Crystal; Space group; measured; Theory; Formation energy [eV per atom]
YMg3Ga2; Immm, No. 71; -; r2SCAN; -0.35
Cd3ZnS4; P-43m; -; r²SCANh; -0.88
Sr4Zr4O11; Pm; -; r2SCAN; -3.41
sodium indate; R-3m, No. 166; -; r²SCAN+rVV10; -1.93
W4Co2C; Fd-3m, No. 227; -; r2SCAN; 0.00
Gd15LuCu16O48; R3, No. 146; -; HSE06; -1.94
Cu2GaAlTe4; I-4; -; HSE06+D3; -0.38
chalcopyrite zinc silicon diarsenide; -; formation enthalpy -92.9 kJ/mol; r²SCAN+D4; -0.28